Computed values

OH-terminated amorphous SiO2 (4.1 OH nm⁻²), trimethylaluminium adsorbed on a full inhibitor layer of acetic acid (bound by AcOH + OH* → C2H3O2* + H2O; 3.4 per nm²), less one molecule per cell,, 1.45 nm² cell, gas at 10 Pa
functional: transition-state theory on ωB97M-V//r2SCAN+rVV10
remark: not checked against measurements; one patch of a glass that a learned potential made; the slab has a lower form; with estimated vibrations
log10 of the fractional coverage of physisorbed or chemisorbed intact molecules in equilibrium with the gas at 250 °C, not counting reactions: -3.7

GaInO4Zn [P2/m], silicon-oxygen pair (Si_Ga–O_i), with its cations ordered, in its lowest form at each charge
functional: DD-r2SCAN
remark: not checked against measurements
relaxation volume of the defect with charge +1, electron chemical potential at the VBM: 5.4 Å^3
relaxation volume of the defect with charge +1, electron chemical potential at the CBM: 9.0 Å^3
biaxial strain coefficient of the formation energy ((001) plane, tensile strain positive) in charge state +1, Fermi energy at the valence-band maximum: 78 meV/%
formation energy strain slope, uniaxial tension ∥ [100], q = +1, EF − E_VBM = 0: -19 meV/%